{"compound": "La2Ir3RhSi4", "space_group": "C222", "system": "In substituting for Si (next to 4 Ir and 1 Si), 1 in 12", "method": "r2SCAN+D3(BJ)", "DOS within ~0.4 eV of EF [states/eV per atom]": 0.401}
{"compound": "Ti3CS", "space_group": "Cmcm", "method": "MGGAC", "DOS within ~0.4 eV of EF [states/eV per atom]": 0.424}
{"compound": "Au3In4", "space_group": "C2/m", "system": "neutral Au vacancy (next to 1 Au and 7 In), 28-atom cell", "method": "r2SCAN+SOC", "DOS within ~0.4 eV of EF [states/eV per atom]": 0.381}
{"compound": "Ti4SbN2S", "space_group": "P-6m2", "system": "neutral C interstitial, 32-atom cell", "method": "PBEsol", "DOS within ~0.4 eV of EF [states/eV per atom]": 0.469}
{"compound": "LaRh2P2", "space_group": "Cmme", "method": "HSE06", "DOS within ~0.4 eV of EF [states/eV per atom]": 0.319}
{"compound": "Cu3Zn", "space_group": "C2/m", "system": "neutral Cu vacancy (site 3 of 3), 32-atom cell", "method": "HSEsol", "DOS within ~0.4 eV of EF [states/eV per atom]": 0.213}
{"compound": "Hf3Zr2C2N3", "space_group": "C2/m", "method": "HSE03", "DOS within ~0.4 eV of EF [states/eV per atom]": 0.196}
{"compound": "Pt5Se8Te2", "space_group": "P-3m1", "system": "P substituting for Se (site 3 of 4), 1 in 24", "method": "r2SCAN+D3(BJ)", "DOS within ~0.4 eV of EF [states/eV per atom]": 0.261}
{"compound": "Ca2SnBi4", "space_group": "I4/mmm", "system": "neutral Ca vacancy, 28-atom cell", "method": "LDA", "DOS within ~0.4 eV of EF [states/eV per atom]": 0.505}
{"compound": "CuInSn", "space_group": "R-3m", "method": "r2SCAN", "DOS within ~0.4 eV of EF [states/eV per atom]": 0.353}
{"compound": "B1 YS", "method": "BLYP", "DOS within ~0.4 eV of EF [states/eV per atom]": 0.481}
{"compound": "Li2IrCl6", "space_group": "R-3", "method": "LDA", "DOS within ~0.4 eV of EF [states/eV per atom]": 0.664, "maximum spin magnetic moment on a single atom [Bohr magnetons]": 0.000}
{"compound": "Nb2VWC3", "space_group": "R3m", "system": "neutral Nb vacancy (3-fold site), 28-atom cell", "method": "HSE06", "DOS within ~0.4 eV of EF [states/eV per atom]": 0.366}
{"compound": "NbMoS2Se2", "space_group": "Imm2", "system": "neutral Nb vacancy (next to 4 S and 2 Se), 24-atom cell", "method": "HSEsol", "DOS within ~0.4 eV of EF [states/eV per atom]": 0.193}
{"compound": "Ag6GaSn", "space_group": "P4/mmm", "method": "r2SCAN+rVV10", "remark": "doubtful", "DOS within ~0.4 eV of EF [states/eV per atom]": 0.277}
{"compound": "TmH3", "space_group": "P63/mmc", "method": "PBEsol+U", "DOS within ~0.4 eV of EF [states/eV per atom]": 0.204, "spin polarization near EF [%]": -81.22, "maximum spin magnetic moment on a single atom [Bohr magnetons]": 1.965}